DFT results

| Crystal | Symmetry | Method | Computed band gap Eg [eV] |
|---|---|---|---|
| vacancy-ordered double perovskite Rb2SnBr6 | Fm-3m | PBE0@PBE | 3.05 |